Calculated properties

PET-OMAD-S+D3(BJ) (machine-learned potential) gives CdHg3S4 (R3m) (+2.4% uniaxial strain along [1-100], other dimensions held) an energy relative to the unstrained cell of 3.879 meV/atom and a uniaxial stress, positive in tension of 2.102 GPa. PET-OMat-S (machine-learned potential) gives barium metaniobate (No. 51) (+2.4% biaxial strain in the (001) plane, other dimensions held) an energy relative to the unstrained cell of 16.72 meV/atom and a mean in-plane stress, positive in tension of 7.086 GPa. PBEsol gives rock-salt yttrium mononitride (+1.6% biaxial strain in the (110) plane) an energy relative to the unstrained cell of 8.538 meV/atom and a mean in-plane stress, positive in tension of 5.870 GPa. PET-OMat-S (machine-learned potential) predicts that PtCu (No. 5) (-2.4% biaxial strain in the (100) plane) has an energy relative to the unstrained cell of 17.83 meV/atom and a mean in-plane stress, positive in tension of -9.142 GPa. MACE-MPA-0 (machine-learned potential) gives B4SbAsP2 (No. 6) (+3% shear strain between [010] and [001]) an energy relative to the unstrained cell of 2.023 meV/atom and a shear stress of 1.559 GPa. r²SCAN predicts that ZnGaAsS (R3m) (-1.6% biaxial strain in the (0001) plane) has an energy relative to the unstrained cell of 5.866 meV/atom and a mean in-plane stress, positive in tension of -2.831 GPa. PET-OMat-S (machine-learned potential) gives Pb6S2SeTe3 (No. 47) (-0.75% biaxial strain in the (001) plane) an energy relative to the unstrained cell of 0.887 meV/atom and a mean in-plane stress, positive in tension of -0.599 GPa. LDA gives WFe2Ni (No. 123) (+1.6% biaxial strain in the (001) plane, other dimensions held) (remark: doubtful) an energy relative to the unstrained cell of 12.04 meV/atom and a mean in-plane stress, positive in tension of 10.36 GPa. vdW-DF-C09 predicts that 2H-tungsten telluride (+1.5% uniaxial strain along [11-20]) has an energy relative to the unstrained cell of 2.686 meV/atom and a uniaxial stress, positive in tension of 2.015 GPa. PET-MAD-S 1.6 (machine-learned potential) predicts that MgTaCu4 (No. 216) (+1.5% biaxial strain in the (001) plane) has an energy relative to the unstrained cell of 3.149 meV/atom and a mean in-plane stress, positive in tension of 2.457 GPa. r2SCAN+D3(BJ) gives laitakarite (Bi4Se3) (R-3m) (-1% biaxial strain in the (10-10) plane) an energy relative to the unstrained cell of 1.204 meV/atom and a mean in-plane stress, positive in tension of -0.625 GPa. vdW-DF-cx predicts that ordered Cd0.5Zn0.5S (No. 115) (-0.8% biaxial strain in the (110) plane) has an energy relative to the unstrained cell of 0.599 meV/atom and a mean in-plane stress, positive in tension of -0.506 GPa.